First-principles data

Formula, Space group, Functional, Remark, Result
ZnBa₂As₂, "Ibam, #72", r²SCAN + SOC, "The undoped crystal's own electrons and holes change the coefficient by 10 μV/K or more up to 10¹⁹ per cm³ at 900 K, and the second set's often at heavier doping and lower temperature too. Those values hang on the gap, and on giving electrons and holes the same relaxation time. r2SCAN usually makes a gap too narrow. HSE06 gives these bands a gap of 1.11 eV", undoped Seebeck coefficient with scattering by density of states (600 K) -580 μV/K; undoped Seebeck coefficient with scattering by density of states (900 K) -335 μV/K
Bi₄Ba₇O, "C2/m, #12", HSE06 + SOC, -, undoped Seebeck coefficient with scattering by density of states (600 K) -876 μV/K; undoped Seebeck coefficient with scattering by density of states (900 K) -580 μV/K
SnAg₂Te₃, "Cmc2₁, #36", HSE06 + SOC, -, undoped Seebeck coefficient with scattering by density of states (300 K) -639 μV/K; undoped Seebeck coefficient with scattering by density of states (600 K) -321 μV/K; undoped Seebeck coefficient with scattering by density of states (900 K) -226 μV/K
Au₅Cs₇O₂, "Immm, #71", HSE06 + SOC, -, undoped Seebeck coefficient with scattering by density of states (900 K) -956 μV/K
BeNaAs, "P6₃/mmc, #194", r²SCAN + SOC, -, undoped Seebeck coefficient with scattering by density of states (900 K) 576 μV/K
CuSrSeF, "P4/nmm, #129", r²SCAN + SOC, -, undoped Seebeck coefficient with scattering by density of states (900 K) -944 μV/K
SrSnSeS, Pmm2, HSE06 + SOC, -, undoped Seebeck coefficient with scattering by density of states (300 K) 265 μV/K; undoped Seebeck coefficient with scattering by density of states (600 K) 106 μV/K; undoped Seebeck coefficient with scattering by density of states (900 K) 50 μV/K
MgSr₂AsP, "Cmc2₁, #36", HSE06 + SOC, -, undoped Seebeck coefficient with scattering by density of states (900 K) -768 μV/K
K3Ag3As2, R-3m, r²SCAN + SOC, -, undoped Seebeck coefficient with scattering by density of states (600 K) -931 μV/K; undoped Seebeck coefficient with scattering by density of states (900 K) -663 μV/K
CuBiLa₂S₅, "Pnma, #62", HSE06 + SOC, -, undoped Seebeck coefficient with scattering by density of states (900 K) 104 μV/K
GeSbTe3, R-3, HSE06 + SOC, -, undoped Seebeck coefficient with scattering by density of states (300 K) -576 μV/K; undoped Seebeck coefficient with scattering by density of states (600 K) -293 μV/K; undoped Seebeck coefficient with scattering by density of states (900 K) -201 μV/K
Cs2Pt3Se4, Fmmm, r²SCAN + SOC, -, undoped Seebeck coefficient with scattering by density of states (900 K) 319 μV/K
SrIn2P2, R-3m, HSE06 + SOC, -, undoped Seebeck coefficient with scattering by density of states (600 K) -631 μV/K; undoped Seebeck coefficient with scattering by density of states (900 K) -344 μV/K
Y2AgP2O, C2/m, r²SCAN + SOC, "The undoped crystal's own electrons and holes change the coefficient by 10 μV/K or more up to 10¹⁹ per cm³ at 300 K, up to 10²⁰ at 600 K and up to 10²⁰ at 900 K, and the second set's often at heavier doping and lower temperature too. Those values, of which some even have their sign reversed, hang on the gap, and on giving electrons and holes the same relaxation time. r2SCAN usually makes a gap too narrow. HSE06 gives these bands a gap of 0.35 eV", undoped Seebeck coefficient with scattering by density of states (300 K) -122 μV/K; undoped Seebeck coefficient with scattering by density of states (600 K) -80 μV/K; undoped Seebeck coefficient with scattering by density of states (900 K) -66 μV/K
MgBiO₃, "Pnma, #62", r²SCAN + SOC, "The undoped crystal's own electrons and holes change the coefficient by 10 μV/K or more up to 10²¹ per cm³ at 300 K, up to 10²¹ at 600 K and up to 10²¹ at 900 K, and the second set's often at heavier doping and lower temperature too. Those values hang on the overlap, and on giving electrons and holes the same relaxation time. r2SCAN can close a real gap. HSE06 gives these bands no gap", undoped Seebeck coefficient with scattering by density of states (300 K) 11 μV/K; undoped Seebeck coefficient with scattering by density of states (600 K) 10 μV/K; undoped Seebeck coefficient with scattering by density of states (900 K) 11 μV/K
α-VAg₃O₄, -, r²SCAN + SOC, "The undoped crystal's own electrons and holes change the coefficient by 10 μV/K or more up to 10¹⁸ per cm³ at 900 K, and the second set's often at heavier doping and lower temperature too. Those values hang on the gap, and on giving electrons and holes the same relaxation time. r2SCAN usually makes a gap too narrow. HSE06 gives these bands a gap of 2.03 eV", undoped Seebeck coefficient with scattering by density of states (600 K) -333 μV/K; undoped Seebeck coefficient with scattering by density of states (900 K) -357 μV/K